## La₅Ag₂Sn [I4/mcm, #140], neutral La vacancy defect (14-fold site), cell size N_atoms = 32
HSE results
density of states N(E) averaged over approximately EF ± 0.4 eV: 0.987 states/eV per atom

## Sr2Pt3AuAs4 [P-4m2]
HSEsol results
density of states N(E) averaged over approximately EF ± 0.4 eV: 0.305 states/eV per atom

## Ti₁₂ZnGa₃ [P4/mmm, #123]
vdW-DF-cx results
density of states N(E) averaged over approximately EF ± 0.4 eV: 1.141 states/eV per atom

## Ba₂Cu₃BiO₆ [P4/mmm, #123], neutral Bi vacancy defect, cell size N_atoms = 48
r²SCAN results
density of states N(E) averaged over approximately EF ± 0.4 eV: 0.585 states/eV per atom

## Ca₂MgZn₃ [R3̄m, #166], neutral Ca interstitial, cell size N_atoms = 24
GGA-PBEsol results
density of states N(E) averaged over approximately EF ± 0.4 eV: 0.528 states/eV per atom

## W₂TiMoTe₈ [Pmm2, #25], neutral Te interstitial, cell size N_atoms = 24
r2SCAN+rVV10 results
density of states N(E) averaged over approximately EF ± 0.4 eV: 0.244 states/eV per atom

## Y₂PdGa [Fm3̄m, #225], neutral Pd vacancy defect, cell size N_atoms = 32
HSE results
density of states N(E) averaged over approximately EF ± 0.4 eV: 0.482 states/eV per atom

## Cu₂ZnSnSe₂Te₂ [Fmm2, #42], Cd atom occupying a Cu lattice site, 1 in every 8 substituted
LDA results
density of states N(E) averaged over approximately EF ± 0.4 eV: 0.213 states/eV per atom

## HfNbCoSi₂ [C2/m, #12]
r²SCAN results
density of states N(E) averaged over approximately EF ± 0.4 eV: 0.544 states/eV per atom

## Y₂HfPt₃Si₄ [P4̄m2, #115], neutral Hf interstitial, cell size N_atoms = 30
r2SCAN+SOC results
density of states N(E) averaged over approximately EF ± 0.4 eV: 0.404 states/eV per atom

## HfTi₅In₆ [Immm, #71]
BEEF-vdW results
density of states N(E) averaged over approximately EF ± 0.4 eV: 0.869 states/eV per atom

## Hf₅NbPd₄Al₆ [Amm2, #38]
HSE12s results
density of states N(E) averaged over approximately EF ± 0.4 eV: 0.448 states/eV per atom

## Nb2W5C7 [P-6m2], N substituting for C (site 2 of 4), 14.3% N
r2SCAN+SOC results
density of states N(E) averaged over approximately EF ± 0.4 eV: 0.260 states/eV per atom

## Bi₂CuO₄ [P4/ncc, #130], Ni atom occupying a Bi lattice site, 1 in every 8 substituted
GGA-PBEsol results
remark: not the ground state
density of states N(E) averaged over approximately EF ± 0.4 eV: 0.268 states/eV per atom
maximum local spin moment: 1.395 μ_B

## Ba₃Hf₂VO₉ [P3̄m1, #164]
LDA results
remark: doubtful
density of states N(E) averaged over approximately EF ± 0.4 eV: 0.225 states/eV per atom

## Zr2AlSi2 [P-1], Ga substituting for Al, 1 in 6
LDA results
density of states N(E) averaged over approximately EF ± 0.4 eV: 0.444 states/eV per atom